DFT results

KLaHfSnO6 (space group F-43m, no. 216)
functional: DFT-PBE
remark: doubtful: it includes the strain energy of another functional's geometry
ΔEf: -2.55 eV/atom